Calculated properties

Compound; Case; Theory; Remark; log10 of the relative uptake rate on W(110) versus SiO2 at 250 °C
clean tungsten (110) versus OH-terminated amorphous SiO2 (4.1 OH/nm²); "initial uptake of WCl5 after the inhibitor (dimethylamino)trimethylsilane (100 Pa; a layer with a one-molecule gap in each cell wherever it stays), precursor partial pressure 10 Pa"; transition-state theory on rev-vdW-DF2//r²SCAN+rVV10 (no better than guessing on published processes); "this method missed its lab check on sticking probabilities; first steps on ideal surfaces, not a film's selectivity; one patch of a glass that a learned potential made; the slab has a lower form; this approach missed its lab check on selectivity; uptake on W(110) may be too high"; 5.6